First-principles data

amorphous In-Ga oxide (In:Ga = 3:1), Ga atom (bonded to 5 O at 1.90 to 1.98 Å), defect-free, quenched sample 2 by LAK on r2SCAN geometries (remark: such values missed their lab check; a learned potential made the glass) → quadrupole interaction constant C_Q of the ⁷¹Ga nucleus 12.5 MHz